- YAG (YAG) in Ia-3d, No. 230, S(O) defect: DD-RSH-CAM (remark: a further charge may be stable) maximum stable charge state 6 e, lowest stable defect charge state 0.00 e
- Si (silicon), Pd(Si) defect: r²SCAN with HSE06 band edges (remark: a further charge may be stable) maximum stable charge state 0.00 e, lowest stable defect charge state -1 e